First-principles data

Compound	System	Functional	Remark	Relative phase energy E − E(rutile) [meV per formula unit]
α-PbO2-type TiO2 with 4 Sb for Ti and 1 Ti vacancy in 16 formula units	fully optimized lattice, most stable atomic arrangement found	HSE06 on r2SCAN+rVV10 geometries	the same calculation in r2SCAN+rVV10 missed its lab check; the rutile cell can't hold a distortion that may lower it; these methods wrongly put other TiO2 phases below rutile; the α-PbO2-type cell's phonons weren't tested	30.5